First-principles data

[DFT-PBEsol] orthorhombic Fe13Ga3 (Amm2): volume = 11.4 Å³ per atom
[HSEsol] tetragonal AuNiPdZn3 (I4/mmm), (110) in-plane biaxial strain of +0.75%: calculated band gap = 0.00 eV
[hybrid DFT (HSE06)] triclinic AsBiO5Pb (P-1): calculated band gap = 4.32 eV
[hybrid DFT (HSE06)] cubic BiLi3O4 (I-43m): calculated smallest direct gap = 2.974 eV, shear modulus (Hill average) = 48.69 GPa, Young's modulus (Hill average) = 124.0 GPa, elastic constant C11 = 127.4 GPa, elastic constant C12 = 72.74 GPa, elastic constant C44 = 71.62 GPa
[DFT (r2SCAN)] triclinic Li13Pd2 (P-1): density = 1.925 g/cm³, mean distance to the nearest neighbour = 2.667 Å, lattice constant a = 5.364 Å, lattice constant b = 7.155 Å, lattice constant c = 7.514 Å, mean distance from the Li site to its 12 nearest neighbours = 2.952 Å
[HSEsol] alpha-PbO2-type O2Sn (Pbcn), [001] axis strained uniaxially by +2.4%: onset of strong absorption (10 per μm) = 4.822 eV, reflectance at 589 nm = 10.68 %, refractive index at 589 nm = 1.971, extinction coefficient at 589 nm = 0.000, refractive index at 193 nm = 2.186, extinction coefficient at 193 nm = 0.381 [expt.: unstrained O2Sn (tetragonal, P42/mnm): refractive index 1.997 (293 K)]
[hybrid DFT (HSE06)] cubic Ba3BiO (Pm-3m), under biaxial strain of +2% in the (111) plane, other dimensions fixed: density of states within about 0.2 eV of the Fermi level = 0.507 states/eV per atom
[DFT (r2SCAN)] rhombohedral InMg2N (R-3m): formation energy = -0.57 eV per atom
[PET-OMat-S (machine-learned potential)] trigonal AgCoF6Rh (P312): elastic constant C44 = 12.86 GPa, Poisson's ratio (Hill average) = 0.351, longitudinal speed of sound in a polycrystal = 3.681 km/s, transverse speed of sound in a polycrystal = 1.762 km/s, elastic Debye temperature = 240.3 K
[SCAN] tetragonal Al2W (I4/mmm): density of states within about 0.2 eV of the Fermi level = 0.730 states/eV per atom, mean Fermi velocity = 3.994 10⁵ m/s
[PET-OMat-S (machine-learned potential)] rhombohedral Fe9Hf2Sc (R-3m), [0001] axis strained uniaxially by -3%: volume = 13.3 Å³ per atom
[G0W0+BSE] monoclinic BBrClI (P21/m), (010) in-plane biaxial strain of +1%: binding energy of the lowest direct exciton = 2.631 eV, energy of the lowest bright exciton = 5.150 eV, refractive index at 589 nm with excitons = 1.696
[MGGAC] BaHOBr (P63mc), on the lattice of SrHOBr: mean electron effective mass = 0.84 electron masses
[PET-MAD-S 1.6+D3(BJ) (machine-learned potential)] InAl3S4 (P63mc): volume = 22.7 Å³ per atom
[DFT-PBEsol] Ge5Si4C3 (Pm): volume = 16.3 Å³ per atom
[mBEEF] YCr2Si2 (I4/mmm): density of states within about 0.2 eV of the Fermi level = 0.400 states/eV per atom, largest spin moment on one atom = 3.265 μB
[DFT-PBEsol] trigonal Hg5MgSeTe5 (P3m1): formation energy = -0.27 eV per atom
[DFT (r2SCAN)] tetragonal Mg2N4SiSn (I-4): energy relative to the I-42m order = -24.94 meV/atom
[DFT (LDA)] orthorhombic Ga2MoTi3 (Cmmm): density of states within about 0.2 eV of the Fermi level = 0.457 states/eV per atom
[r2SCAN0] orthorhombic CO2 (Pbcn), (100) in-plane biaxial strain of -2.25%: calculated smallest direct gap = 9.499 eV
[hybrid DFT (HSE06)] monoclinic Bi4GeS7 (Cm): calculated band gap = 1.34 eV
[TASK] 3R-MoS2, strained +4.5% in shear between [11-20] and [0001] (remark: doubtful): mean electron effective mass = 0.64 electron masses [expt.: MoS2 (P63/mmc): electron mass 0.85 m_e (approximate, electron-doped surface layer, density of order 1e13 cm-2, ARPES)]
[DFT-PBEsol] hexagonal Al2FeNb6 (P-62m): volume = 16.5 Å³ per atom
[DFT (LDA)] low-temperature monoclinic BaBiO3 (P21/c), +3.6% shear strain between [010] and [100]: calculated band gap = 0.00 eV
[hybrid DFT (HSE06)] trigonal MgSe2TeZn2 (P3m1): calculated smallest direct gap = 1.369 eV, hole mass (harmonic mean over directions) = 0.400 m_e
[AM05] NaCl-type SSr: hole mass (harmonic mean over directions) = 0.510 m_e
[optPBE-vdW] SrMnIrAs2 (F222), +0.8% uniaxial strain along [001]: net magnetic moment = 0.00 μB per atom
[DFT-PBEsol] orthorhombic AlBaInPo4 (I222): onset of strong absorption (10 per μm) = 1.537 eV, reflectance at 589 nm = 38.27 %, refractive index at 589 nm = 3.456, extinction coefficient at 589 nm = 1.594, refractive index at 193 nm = 1.042, extinction coefficient at 193 nm = 2.050
[vdW-DF2] PtPdCuGa (P4mm): calculated band gap = 0.00 eV
[DFT (r2SCAN)] orthorhombic NbO8Ta2Ti (C222): volume = 11.8 Å³ per atom
[hybrid DFT (HSE06)] Ni3C (P6322), +2.25% biaxial strain in the (10-10) plane: calculated band gap = 0.00 eV
[DFT-PBEsol] tetragonal Cr5Ta4V (P4/mmm): elastic constant C33 = 387.3 GPa, elastic constant C44 = 35.51 GPa, Poisson's ratio (Hill average) = 0.384, longitudinal speed of sound in a polycrystal = 5.045 km/s, transverse speed of sound in a polycrystal = 2.191 km/s, elastic Debye temperature = 306.4 K